Computed values

Zn2Cu7Y3 (R-3m) by r2SCAN => E_form -0.23 eV/atom